DFT results

Compound, System, Functional, Remark, Binding energy (positive if bound) relative to interstitial H 1.8 Å into the amorphous Si3N4 (Fermi level at the VBM of GaN) [eV]
N dangling bond (backed by two Si) with added H near the interface of Si3N4 on the polar faces of GaN, "2.7 Å inside the a-Si3N4 layer, measured from interface 1 with the Ga-face (0001) of GaN", HSE06 hybrid DFT, one site in one model; a lower structure may be missing; a form with H as a separate proton is probably lower; not checked against measurements, -1.49